With r2SCAN, we obtain for ThK5F9 (Cmc2_1) a K-projected ⟨ωph⟩ of 134 cm⁻¹, a Th-projected ⟨ωph⟩ of 128 cm⁻¹ and a F-projected ⟨ωph⟩ of 227 cm⁻¹.
Calculations on PdNi3O6 (R3) with r²SCAN+U yield a phonon band centre of 394 cm⁻¹, a θD (from mean phonon frequency) of 756 K, a largest gap in the phonon spectrum of 43 cm⁻¹, an E_ZPE of 73.3 meV/atom and a gravimetric heat capacity at constant volume (298 K) of 0.483 J/g·K.
With r²SCAN+rVV10, we obtain for NpHg2O4 (P-1) a Hg-projected ⟨ωph⟩ of 80 cm⁻¹, a Np-projected ⟨ωph⟩ of 154 cm⁻¹ and an O-projected ⟨ωph⟩ of 361 cm⁻¹.
With r2SCAN, we obtain for double perovskite RuTbSr2O6 a Sr-projected ⟨ωph⟩ of 126 cm⁻¹, a Tb-projected ⟨ωph⟩ of 150 cm⁻¹, a Ru-projected ⟨ωph⟩ of 270 cm⁻¹ and an O-projected ⟨ωph⟩ of 391 cm⁻¹.
Calculations on Zr5Te6 (P-3m1) with r²SCAN+rVV10 yield a Zr-projected ⟨ωph⟩ of 146 cm⁻¹ and a Te-projected ⟨ωph⟩ of 124 cm⁻¹.
Calculations on Ni4TbSi (Cmmm) with r2SCAN yield a Tb-projected ⟨ωph⟩ of 105 cm⁻¹, a Ni-projected ⟨ωph⟩ of 195 cm⁻¹ and a Si-projected ⟨ωph⟩ of 304 cm⁻¹.
With r2SCAN, we obtain for Cr3Ta3N (Fd-3m) a Ta-projected ⟨ωph⟩ of 144 cm⁻¹, a Cr-projected ⟨ωph⟩ of 242 cm⁻¹ and a N-projected ⟨ωph⟩ of 561 cm⁻¹.
With r2SCAN, we obtain for CaLi2SiO4 (I-42m) a Li-projected ⟨ωph⟩ of 449 cm⁻¹, a Ca-projected ⟨ωph⟩ of 209 cm⁻¹, a Si-projected ⟨ωph⟩ of 587 cm⁻¹ and an O-projected ⟨ωph⟩ of 471 cm⁻¹.
With r2SCAN, we obtain for Sr5NbN5 (Pbcm) a Sr-projected ⟨ωph⟩ of 134 cm⁻¹, a Nb-projected ⟨ωph⟩ of 262 cm⁻¹ and a N-projected ⟨ωph⟩ of 393 cm⁻¹.
Calculations on CrCdF6 (R-3) with r²SCAN+U yield a Cd-projected ⟨ωph⟩ of 123 cm⁻¹, a Cr-projected ⟨ωph⟩ of 381 cm⁻¹ and a F-projected ⟨ωph⟩ of 297 cm⁻¹.
With r2SCAN, we obtain for SiP2O7 (P2_1/c) a Si-projected ⟨ωph⟩ of 487 cm⁻¹, a P-projected ⟨ωph⟩ of 668 cm⁻¹ and an O-projected ⟨ωph⟩ of 579 cm⁻¹.
With r²SCAN+rVV10, we obtain for half-Heusler BiMgLi a Li-projected ⟨ωph⟩ of 260 cm⁻¹, a Mg-projected ⟨ωph⟩ of 203 cm⁻¹ and a Bi-projected ⟨ωph⟩ of 73 cm⁻¹.
With r2SCAN, we obtain for Rh2SrB2 (Fddd) a phonon band centre of 296 cm⁻¹, a θD (from mean phonon frequency) of 567 K, a largest gap in the phonon spectrum of 72 cm⁻¹, an E_ZPE of 55.0 meV/atom and a gravimetric heat capacity at constant volume (298 K) of 0.325 J/g·K.
Calculations on Co3ZnO7 (R-3) with r²SCAN+U yield a Zn-projected ⟨ωph⟩ of 184 cm⁻¹, a Co-projected ⟨ωph⟩ of 351 cm⁻¹ and an O-projected ⟨ωph⟩ of 504 cm⁻¹.
With r²SCAN+rVV10, we obtain for NiTe (R-3m) a Ni-projected ⟨ωph⟩ of 190 cm⁻¹ and a Te-projected ⟨ωph⟩ of 120 cm⁻¹.
Calculations on ZnCu2SiTe2Se2 (Fmm2) with r2SCAN yield a Cu-projected ⟨ωph⟩ of 125 cm⁻¹, a Zn-projected ⟨ωph⟩ of 130 cm⁻¹, a Si-projected ⟨ωph⟩ of 323 cm⁻¹, a Te-projected ⟨ωph⟩ of 123 cm⁻¹ and a Se-projected ⟨ωph⟩ of 154 cm⁻¹.
Calculations on Sn2P2Se6 (P2_1/c) with r²SCAN+rVV10 yield a Sn-projected ⟨ωph⟩ of 68 cm⁻¹, a P-projected ⟨ωph⟩ of 371 cm⁻¹ and a Se-projected ⟨ωph⟩ of 129 cm⁻¹.
Calculations on CrCaB3O7 (Cmme) with r²SCAN+U yield a Ca-projected ⟨ωph⟩ of 170 cm⁻¹, a Cr-projected ⟨ωph⟩ of 340 cm⁻¹, a B-projected ⟨ωph⟩ of 835 cm⁻¹ and an O-projected ⟨ωph⟩ of 576 cm⁻¹.
Calculations on Bi2MgSrBa (Cmc2_1) with r²SCAN+rVV10 yield a Ba-projected ⟨ωph⟩ of 72 cm⁻¹, a Sr-projected ⟨ωph⟩ of 108 cm⁻¹, a Mg-projected ⟨ωph⟩ of 198 cm⁻¹ and a Bi-projected ⟨ωph⟩ of 70 cm⁻¹.
With r2SCAN, we obtain for CaP (P-62m) a Ca-projected ⟨ωph⟩ of 185 cm⁻¹ and a P-projected ⟨ωph⟩ of 237 cm⁻¹.
Calculations on KPH2S2 (C2/c) with r2SCAN yield a K-projected ⟨ωph⟩ of 108 cm⁻¹, a P-projected ⟨ωph⟩ of 358 cm⁻¹, a H-projected ⟨ωph⟩ of 1321 cm⁻¹ and a S-projected ⟨ωph⟩ of 199 cm⁻¹.
Calculations on SnRhTi (Cm) with r2SCAN yield a Ti-projected ⟨ωph⟩ of 220 cm⁻¹, a Rh-projected ⟨ωph⟩ of 160 cm⁻¹ and a Sn-projected ⟨ωph⟩ of 147 cm⁻¹.
With r²SCAN+rVV10, we obtain for SrBaSiS4 (P2_1/m) a Ba-projected ⟨ωph⟩ of 81 cm⁻¹, a Sr-projected ⟨ωph⟩ of 108 cm⁻¹, a Si-projected ⟨ωph⟩ of 403 cm⁻¹ and a S-projected ⟨ωph⟩ of 229 cm⁻¹.
Calculations on Al4ZnAs4Se (R3m) with r2SCAN yield a Zn-projected ⟨ωph⟩ of 141 cm⁻¹, an Al-projected ⟨ωph⟩ of 304 cm⁻¹, an As-projected ⟨ωph⟩ of 178 cm⁻¹ and a Se-projected ⟨ωph⟩ of 157 cm⁻¹.
Calculations on RuFeSrO6 (P312) with r²SCAN+U yield a Sr-projected ⟨ωph⟩ of 123 cm⁻¹, a Fe-projected ⟨ωph⟩ of 329 cm⁻¹, a Ru-projected ⟨ωph⟩ of 250 cm⁻¹ and an O-projected ⟨ωph⟩ of 436 cm⁻¹.
With r2SCAN, we obtain for Al2CaS4 (Cccm) a Ca-projected ⟨ωph⟩ of 134 cm⁻¹, an Al-projected ⟨ωph⟩ of 333 cm⁻¹ and a S-projected ⟨ωph⟩ of 250 cm⁻¹.
With r²SCAN+rVV10, we obtain for CrAsSe3 (Pnma) a Cr-projected ⟨ωph⟩ of 227 cm⁻¹, an As-projected ⟨ωph⟩ of 143 cm⁻¹ and a Se-projected ⟨ωph⟩ of 149 cm⁻¹.
With r2SCAN, we obtain for SrBa2TeO6 (C2/m) a Ba-projected ⟨ωph⟩ of 92 cm⁻¹, a Sr-projected ⟨ωph⟩ of 173 cm⁻¹, a Te-projected ⟨ωph⟩ of 260 cm⁻¹ and an O-projected ⟨ωph⟩ of 391 cm⁻¹.
Calculations on ZnGeN2 (P2_1/c) with r2SCAN yield a Zn-projected ⟨ωph⟩ of 185 cm⁻¹, a Ge-projected ⟨ωph⟩ of 277 cm⁻¹ and a N-projected ⟨ωph⟩ of 584 cm⁻¹.
Calculations on RhFe2Ba3O9 (P6_3mc) with r²SCAN+U yield a Ba-projected ⟨ωph⟩ of 102 cm⁻¹, a Fe-projected ⟨ωph⟩ of 241 cm⁻¹, a Rh-projected ⟨ωph⟩ of 264 cm⁻¹ and an O-projected ⟨ωph⟩ of 371 cm⁻¹.
Calculations on Sn3Ag2Te4 (C2/m) with r²SCAN+rVV10 yield a phonon band centre of 80 cm⁻¹, a θD (from mean phonon frequency) of 154 K, a largest gap in the phonon spectrum of 0 cm⁻¹, an E_ZPE of 14.9 meV/atom and a gravimetric heat capacity at constant volume (298 K) of 0.204 J/g·K.
With r2SCAN, we obtain for MgIn2F8 (C2/m) a Mg-projected ⟨ωph⟩ of 345 cm⁻¹, an In-projected ⟨ωph⟩ of 179 cm⁻¹ and a F-projected ⟨ωph⟩ of 303 cm⁻¹.